Calculated properties

Calculations on iron indium fluoride (FeInF6) (R-3m) with DFT (PBEsol) (remark: not the ground state) yield a mean density of states in a window of roughly ±0.2 eV centred on E_F of 0.152 states/eV per atom, a DOS spin polarization near E_F of 86.06 % and a largest local spin magnetic moment μ_spin of 3.922 Bohr magnetons. With DFT (r2SCAN), we obtain for intermetallic Ga2Mg5Bi (I4/mmm) ((001) biaxial strain, ε = +0.8%) a V/N of 21.7 Å³/atom. With HSE06@PBE, we obtain for La4SeS3O4 (Cm) (at 4 GPa) a calculated minimum direct energy gap of 2.851 eV. With DFT (r2SCAN), we obtain for pyrochlore bismuth iridate ((111) biaxial strain, ε = +0.75%) a V/N of 12.7 Å³/atom. Calculations on LiICl2 (P63/mmc) (at 1 GPa) with DFT (r2SCAN) yield a CBM effective mass of 0.53 mₑ. With SevenNet-l3i5+D3(BJ) (machine-learned potential), we obtain for CdGaSbS (R3m) ((11-20) biaxial strain, ε = +1.5%) a V/N of 27.2 Å³/atom. Calculations on carbon dioxide (Pbcn) (external pressure of 2 GPa) with HLE17 (remark: doubtful) yield a CBM effective mass of 3.33 mₑ. Calculations on intermetallic MnOs6Ga6 (Immm) with PBEsol+DMFT yield a calculated energy gap of 0.00 eV. With LAK, we obtain for calcium hafnium oxide (Ca4Hf3O10) (I4/mmm) a CBM effective mass of 0.55 mₑ. With DFT (PBEsol), we obtain for intermetallic Co3PdNi4 (C2/m) (external pressure of 5 GPa) a longest Co–neighbour distance in the first coordination sphere of 2.605 Å and a relative change in volume ΔV/V_0 of -2.079 %. Calculations on antimony oxybromide (P4/nmm) with r²SCAN+D3(BJ) yield a median optical transition energy of 5.381 eV. Calculations on tantalum sulfide (Ta5S8) (C2/m) ((100) biaxial strain, ε_∥ = +2.4%, ε_⊥ = 0) with rev-vdW-DF2 yield a mean density of states in a window of roughly ±0.4 eV centred on E_F of 0.406 states/eV per atom, a total energy per atom referenced to zero strain of 15.99 meV per atom and an average in-plane normal stress (+ tensile, − compressive) of 5.781 GPa. Calculations on BaCdGeS4 (P2_1/m) with DSH yield an energy at which optical absorption first reaches 10 per micrometre of 4.704 eV, a reflectance (589 nm) of 15.33 %, an index of refraction n for 589 nm light of 2.287, an imaginary refractive index (589 nm) of 0.000, an index of refraction n for 193 nm light of 3.112 and an imaginary refractive index (193 nm) of 1.355. With DFT (PBEsol), we obtain for cubic iron(III) fluoride (Pm-3m) (↑↑↓↓) (remark: doubtful) a mean density of states in a window of roughly ±0.4 eV centred on E_F of 0.298 states/eV per atom. Calculations on TaPd (P4/nmm) (+3% biaxial strain in the (001) plane) with DFT (PBEsol) yield a mean density of states in a window of roughly ±0.2 eV centred on E_F of 0.575 states/eV per atom, an average v_F of 4.234 10⁵ m/s, a total energy per atom referenced to zero strain of 27.66 meV per atom and an average in-plane normal stress (+ tensile, − compressive) of 9.068 GPa. Calculations on intermetallic Ta5Nb2 (I4/mmm) ((001) biaxial strain, ε_∥ = -4.5%, ε_⊥ = 0) with PET-OMAD-S (machine-learned potential) yield a total energy per atom referenced to zero strain of 86.41 meV per atom and an average in-plane normal stress (+ tensile, − compressive) of -19.54 GPa. With DFT (r2SCAN), we obtain for Cs2U2O7 (C2/m) (+1.5% biaxial strain in the (001) plane) a lowest optical phonon frequency at Γ (imaginary shown as negative) of 42.33 cm⁻¹, a mean clamped-ion dielectric constant of 3.701 and a mean long-wavelength refractive index of 1.924. With hybrid DFT (HSE06), we obtain for RhCoHgAl (F-43m) a net magnetic moment μ of 0.38 μ_B/atom. With r²SCAN+SOC, we obtain for intermetallic Hf5Mo4 (P-3m1) a V/N of 18.8 Å³/atom. Calculations on manganese rhodium selenide (MnRh2Se4) (C2/m) with SevenNet-l3i5 (machine-learned potential) (remark: without LO-TO splitting) yield a highest phonon wavenumber at q = 0 (without LO–TO splitting) of 230 cm⁻¹. With hybrid DFT (HSE06), we obtain for calcium lanthanum platinum silicide (CaLa3Pt2Si2) (Cm) a calculated energy gap of 0.00 eV. With DFT (r2SCAN), we obtain for molybdenum aluminum fluoride (MoAlF6) (Fm-3m) a V/N of 14.2 Å³/atom. With TASK, we obtain for barium calcium tin oxide (BaCaSn2O6) (R32) a CBM effective mass of 0.34 mₑ. With HISS, we obtain for BNH2 (P4_32_12) (external pressure of 2 GPa) a calculated energy gap of 6.61 eV.